With r2SCAN+rVV10 with dielectric-dependent hybrid r2SCAN band edges, we obtain for cubic CdSe (100) on cubic InAs (100), fit 3 a VBO (CdSe relative to InAs) of -0.75 eV.